Computed values

* uncovered TiN(100) vs. amorphous Si$_{3}$N$_{4}$ functionalized with NH$_{2}$ at 4.3/nm² and NH at 4.3/nm², initial uptake of RuO4 after the inhibitor isopropanol (100 Pa; a layer with a one-molecule gap in each cell wherever it stays), precursor partial pressure 10 Pa: transition-state theory on optB88-vdW//r²SCAN+rVV10 (no better than guessing on published processes) (remark: r2SCAN+rVV10 missed its lab check on sticking probabilities; first steps on ideal surfaces, not a film's selectivity; one patch of a glass that a learned potential made; the limits are for a further step that takes 1 s or no time; the slab has a lower form; this approach missed its lab check on selectivity; uptake on Si3N4 is rough; uptake on TiN(100) is rough) lower bound on log10 of the TiN(100):Si$_{3}$N$_{4}$ uptake-rate ratio at 350 °C 6.7, upper limit of log10 of the uptake rate on TiN(100) over that on Si$_{3}$N$_{4}$ at 350 °C 8.4